Calculations on BaCINS (P21/m, No. 11) with DFT (PBEsol) yield a mean bond length at the I site for 4-fold coordination of 3.474 Å.